DFT-PBEsol run on FeCu12In3 in P4/mmm finished: E_f = 0.07 eV per atom